Calculated properties

Si diffusion along the Σ13 (510)[001] symmetric tilt grain boundary in fcc Al / PBEsol (remark: the same calculation in r2SCAN missed its lab check) / segregation energy from its most stable site in bulk Al (negative if bound) -0.34 eV